DFT results

formula  case  theory  remark  d_TS(Si–C) of the bond cleaved in the reaction [Å]  lower limit on the imaginary-mode wavenumber at the TS [cm⁻¹]  zero-point energy correction to the activation energy [eV]
clean Mo(110)  reaction C3H9Si* → CH3* + C2H6Si* at a full inhibitor layer of chlorotrimethylsilane (bound by SiMe3Cl → SiC3H9* + Cl*; 2.0 per nm²), slab cell with a surface area of 1.54 nm²  r²SCAN+rVV10  -  2.27  237  -0.04
clean W(110)  reaction C2H6Si* → CH3* + CH3Si* at a full inhibitor layer of dichlorodimethylsilane (bound by SiMe2Cl2 → SiC2H6* + 2 Cl*; 2.0 per nm²), slab cell with a surface area of 1.48 nm²  r²SCAN+rVV10  other bonds change too  2.36  184  -0.03